DFT results

Calculations on a neutral gallium vacancy (9-fold site) in CaNiGa6 (space group No. 123) (32-atom supercell, elemental reference states) with SG4 (remark: doubtful: it includes the strain energy of another functional's geometry) yield a formation energy of 1.41 eV.

Calculations on ordered Mg0.8Zn0.2S0.2Te0.4Se0.4 (space group No. 1) with r2SCAN yield a median optical excitation energy of 6.083 eV and a formation energy referenced to the P1 phases of Mg4ZnSSe4 and Mg4ZnSTe4 of 15.28 meV atom⁻¹.

Calculations on a cobalt-for-iron substitution (site 2 of 2) in ScBiFe2O6 (space group No. 146) (Co doping level: 12.5%) with PBEsol yield a density of electronic states g(E) within roughly 0.4 eV on either side of the Fermi level of 0.440 states/eV per atom, a spin polarisation of the electronic states near the Fermi level of -83.62 %, a total spin magnetic moment of the cell of 23 Bohr magnetons and a maximum site-projected spin moment of 3.360 Bohr magnetons.

With PBEsol, we obtain for a neutral phosphorus vacancy (next to 4 Ga) in ordered Ga0.8Al0.2P0.4As0.6 (space group No. 1) (30-atom supercell, elemental reference states) a formation energy of 3.22 eV.